r²SCAN on r²SCAN+rVV10 geometries run on bare a-InGaZnO4 surface, C atom (bonded to H and 2 C; one of 5 alike) of intact adsorbed aniline, θ = 0.86 nm⁻² (remark: one small patch, and a learned potential made the glass) finished: Bader charge of C (ground state) = 0.01 e, Bader charge of C (with the core hole, counting its charge) = -1.28 e, adsorbate's gain of Bader electrons with the core hole (which overstates the charge transfer) = 0.14, range of the initial-state C 1s shifts over the like atoms (highest less lowest) = 0.22 eV
PBEsol ΔSCF on r²SCAN+rVV10 geometries run on α-cristobalite SiO2(101) with 4.9 Q³ silanols/nm², surface O atom (bonded to H and Si, and to Hf of the adsorbate; level with the adsorbate-free surface's top heavy atom) beside the adsorbed product of the step O-H* + Hf(NEt2)4 → O-Hf(NEt2)3* + HNEt2, θ = 0.61 nm⁻² (remark: its lab check passed, but had no case like this; the product may have lower forms) finished: core-level O 1s binding energy (from the vacuum level of the adsorbate-free surface, calibrated to one measured line) = 538.63 eV, core-level O 1s binding-energy shift (relative to the substrate's own line) = 0.68 eV
r²SCAN molecular dynamics run on clean m-HfO2(-111), one impact of a neutral 50 eV Ar atom, incident along the normal, aimed at a point 0.1 Å from the highest atom, which is O, on a line that passes 0.10 Å from O at the top and 1.82 Å from Hf 0.9 Å below the top, slab at 0 K, depths below the host's highest atom, negative above it (remark: one trajectory, not a mean) finished: kinetic energy of the slab (at 30.8 fs) = 24.07 eV, kinetic energy of the slab (at 61.9 fs) = 27.00 eV, kinetic energy of the slab (at 90.6 fs) = 18.50 eV, kinetic energy of the slab (at 115.9 fs) = 19.18 eV, kinetic energy of the slab (at 163.7 fs) = 18.14 eV, kinetic energy of the slab (at 189.3 fs) = 20.25 eV
RPBE//r²SCAN+rVV10 run on F adsorbed at 15.9 nm⁻² on Ru(0001) bearing a 0.25 ML (2×2) adlayer of hcp-site O, removal of one surface atom as RuF4(g), periodic surface cell, 1.01 nm² in area (remark: not checked against measurements; a rebuilt layer, which a real surface needn't reach; an upper bound) finished: removal energy (at the easiest site found, with any ligands taken from the surface) = 0.47 eV